formula  case  method  remark  lowest Wiberg bond order from Fe to the ligand's C  highest Wiberg bond order from Fe to the ligand's C
aqueous [Fe(CN)6]³⁻  octahedral, doublet, ligand bound by 6 C; ligand, in any protonation state: cyanide  ωB97M-V/SMD//B3LYP-D4 with no outer waters  a species' energy may be somewhat high, as it was relaxed in another filling of its open shell  0.47  0.48